Simulation summary

compound & symmetry & system & functional & remark & result \\
\hline
Mo substituting for Al at the Σ3 (111)[1-10] symmetric tilt grain boundary in CsCl-type NiAl & - & 1.76 solute atoms per nm² & DFT-r2SCAN & - & shortest Mo-Ni distance 2.59 Å; shortest Mo-Al distance 2.94 Å; Bader charge of the Mo solute 0.56 e; expansion normal to the boundary, relative to the clean one 0.03 Å \\
α-cristobalite SiO$_2$(101) with a single-silanol density of 4.9 nm⁻² & - & reaction Zn-O-H* + TiCl4 → Zn-O-TiCl3* + HCl (next cycle's ligand exchange; following O-H* + ZnMe2 → O-ZnMe* + CH4 and then O-ZnMe* + H2O → O-Zn(OH)* + CH4; the grafted Zn is bonded to one O and one OH of the surface), 1.63 nm² surface cell & rev-vdW-DF2//r2SCAN+rVV10 & not checked against measurements & reaction energy (from the separated reactants to the separated products, at the best site found) -0.49 eV \\
amorphous In-Ga-O with In:Ga = 1:5 & - & Ga atom (bonded to 4 O; 3.33 Å from the defect) at an O vacancy (charge 0; the missing O was bonded to 1 In and 2 Ga; nearest metals Ga at 1.4 Å, In at 2.0 Å, Ga at 2.7 Å, Ga at 2.9 Å and Ga at 3.3 Å) & DFT-r2SCAN & such values missed their lab check; a learned potential made the glass & quadrupole coupling C_Q of ⁷¹Ga -19.6 MHz; field-gradient asymmetry η 0.65 \\
3C-SiC & F-43m & Ag on Si's site, net spin 2 μB at charge -1 and 1 μB at charge -2 & HISS & the spin is unsure; such barriers missed their lab check, and real ones can be far lower & Marcus capture barrier (electron capture at charge -1) 0.01 eV \\
Al diffusion along the Σ7 (111) twist grain boundary in fcc Cu & - & - & DFT-PBEsol & the same calculation in r2SCAN missed its lab check & energy of the substitutional Al above the most stable state of Al there 0.00 eV; energy of the pair of substitutional Al and a vacancy on Cu sites above the most stable state of Al there 0.55 eV \\
monoclinic ZrO$_2$(001) hydroxylated to 7.5 bridged OH groups/nm² & - & Hf atom (in C7H11HfN; bonded to N and 5 C, and to 3 O of the surface) of the adsorbed product of the step O-H* + O-Hf(C5H5)(NMe2)2* → (O)2Hf(C5H5)(NMe2)* + HNMe2 (earlier: HfCp(NMe2)3 binds at O-H and loses NMe2 as HNMe2), surface coverage 0.93 nm⁻² & r2SCAN ΔSCF on r2SCAN+rVV10 geometries & not checked against measurements; the product may have lower forms; less sure for a transition metal in a compound & core-level Hf 4f7/2 binding-energy shift (relative to Hf bonded to 3 N and 5 C in gaseous HfCp(NMe2)3) 0.77 eV; initial-state part of the Hf 4f7/2 shift (relative to Hf bonded to 3 N and 5 C in gaseous HfCp(NMe2)3) 1.59 eV; final-state (screening) part of the Hf 4f7/2 shift (relative to Hf bonded to 3 N and 5 C in gaseous HfCp(NMe2)3) -0.82 eV \\
t-phase HfO$_2$ (space group P42/nmc) with 6.25 cation% La and 6.25 cation% P & - & relaxed lattice parameters and positions (zero stress), one Hf$_{28}$La$_2$P$_2$O$_{64}$ SQS, no configurational averaging & DFT-PBEsol & not checked against measurements; the tetragonal cell is distorted, and is tetragonal only on average; the cell is held, and may deform if free & mean optical permittivity 4.99 \\
Mg-Mo codoped zincblende AlN with 6.25% and 2.08% of the cations replaced, respectively & - & relaxed lattice parameters and positions (zero stress), one Al$_{44}$Mg$_3$MoN$_{48}$ SQS, no configurational averaging & HSE06 on r2SCAN+rVV10 geometries & this method missed its lab check & calculated band gap (counting any defect levels) 2.57 eV \\
reaction Ru(acac)3* → Ru(acac)2* + acac* on Al/Ru-terminated RuAl(110) & - & acac: acetylacetonate & optB88-vdW//rev-vdW-DF2 & this method puts whole depositions too far uphill & reaction energy (each species adsorbed separately) -0.85 eV \\
initially bare Mo(211), after adsorbing 6.2 S per nm² & - & 0.97 nm² cell & r2SCAN+rVV10 & r2SCAN+rVV10's magnetism here may be an artefact & number of broken back bonds in the cell 0 \\
the reaction SiH3Cl* → SiH3* + Cl* on Co/Si-terminated CoSi(100) precovered with 13.7 Si per nm² & - & 1.17 nm² cell & r2SCAN+rVV10//rev-vdW-DF2 & the same calculation in rev-vdW-DF2 missed its lab check on clean surfaces' barriers; the slab's lower magnetic state isn't used; it binds differently on the clean surface & energy of the transition state less that on the clean surface, both relative to the gas 1.72 eV \\
β-Si$_3$N$_4$ & - & Tc replacing Si (TcSi), total magnetic moment 0 μB for q = -1 and 1 μB for q = -2 & HISS & the carrier changes its orbital on the way; from an extrapolated curve; such barriers missed their lab check, and real ones can be far lower & classical capture barrier from the configuration-coordinate curves (electron capture at charge -1) 0.08 eV \\
gaseous (CH2SiH3)2 & - & name: 1,4-disilabutane & binary-encounter-Bethe (BEB) theory on G0W0 levels//ωB97X-D3(BJ) & not checked against measurements & electron-impact ionization rate coefficient (Maxwellian electrons, kT = 2 eV) 2.8e-16 m³/s; electron-impact ionization rate coefficient (Maxwellian electrons, kT = 3 eV) 2.7e-15 m³/s; electron-impact ionization rate coefficient (Maxwellian electrons, kT = 5 eV) 2e-14 m³/s; electron-impact ionization rate coefficient (Maxwellian electrons, kT = 10 eV) 1.1e-13 m³/s \\
wurtzite GaN & P63mc & As on N's site next to Zn on Ga's site, charge 0, spin 1/2, about Cs symmetry & PBEsol on HSE06 geometries & - & net spin on all the As atoms 0.39 electrons; net spin on all the Ga atoms 0.07 electrons; net spin on all the N atoms 0.44 electrons; net spin on all the Zn atoms 0.10 electrons \\
monoclinic Ga$_2$O$_3$ & - & Li replacing Ga (LiGa), charge 0, spin 1, on the Ga site with 4 O at a mean 1.84 Å, about C1 symmetry, nucleus: Li with 4 O at 1.81 to 1.97 Å, part of the defect, 1.97 Å from the atom with the most spin & DD-PBE0 on HSE06 geometries & - & isotropic ⁷Li hyperfine coupling a -2.97 MHz; axial ⁷Li hyperfine coupling b (A∥ = a + 2b) -1.55 MHz; quadrupole coupling eQVzz/h of ⁷Li 0.19 MHz; net spin on the atom (in its Voronoi cell) -0.005 electrons \\
hydroxylated α-Al$_2$O$_3$(0001) slab carrying 15.3 bridging OH groups per square nanometer of surface & - & O atom (in C4H10AlO2; bonded to C and Al; one of 2 alike) of the adsorbed product of the step O-AlMe(OiPr)* + H2O2 → O-Al(OMe)(OiPr)* + H2O (earlier: AlMe2(OiPr) monomer binds at O-H and loses Me as CH4), surface coverage 0.73 nm⁻² & r2SCAN ΔSCF on r2SCAN+rVV10 geometries & not checked against measurements; the product may have lower forms & core-level O 1s binding-energy shift (relative to O bonded to C and Al in gaseous AlMe2(OiPr)) -1.77 eV; initial-state part of the O 1s shift (relative to O bonded to C and Al in gaseous AlMe2(OiPr)) -1.30 eV; final-state (screening) part of the O 1s shift (relative to O bonded to C and Al in gaseous AlMe2(OiPr)) -0.47 eV \\